{"compound": "terbium oxide telluride", "space_group": "No. 139", "method": "DFT (r2SCAN)", "E_form [eV/atom]": -3.29}
{"compound": "FeAlTeO6", "space_group": "No. 163", "method": "r²SCAN+U", "E_form [eV/atom]": -1.92}
{"compound": "LiFe4(PO4)4", "space_group": "No. 5", "method": "r²SCAN+U", "E_form [eV/atom]": -2.23}
{"compound": "Y2Rh3Al5", "space_group": "No. 36", "method": "DFT (r2SCAN)", "E_form [eV/atom]": -0.85}
{"compound": "KPbMn2Br8", "space_group": "No. 147", "method": "r²SCAN+U+rVV10", "E_form [eV/atom]": -1.12}
{"compound": "TlPdPuS3", "space_group": "No. 63", "method": "DFT (r2SCAN)", "E_form [eV/atom]": -1.12}
{"compound": "CeThIr2P2", "space_group": "P-3m1", "method": "DFT (r2SCAN)", "E_form [eV/atom]": -1.37}
{"compound": "CaMg9Au3", "space_group": "No. 12", "method": "DFT (r2SCAN)", "E_form [eV/atom]": -0.35}
{"compound": "RbKP3", "space_group": "No. 69", "method": "r²SCAN+rVV10", "E_form [eV/atom]": -0.56}
{"compound": "NaYTe2", "space_group": "No. 166", "method": "r²SCAN+rVV10", "E_form [eV/atom]": -1.58}
{"compound": "Ti4RhIr", "space_group": "P4/mmm", "method": "DFT (r2SCAN)", "E_form [eV/atom]": -0.72}
{"compound": "Nb2Fe3Cu", "space_group": "No. 194", "method": "DFT (r2SCAN)", "E_form [eV/atom]": -0.01}
{"compound": "Ba2SnSbSe5", "space_group": "No. 36", "method": "r²SCAN+rVV10", "E_form [eV/atom]": -1.29}
{"compound": "SrAuInGa2", "space_group": "Imm2", "method": "DFT (r2SCAN)", "E_form [eV/atom]": -0.57}
{"compound": "YInTeS", "space_group": "No. 160", "method": "r²SCAN+rVV10", "E_form [eV/atom]": -1.36}
{"compound": "C12H30I4N2", "space_group": "No. 12", "method": "r²SCAN+rVV10", "E_form [eV/atom]": -0.19}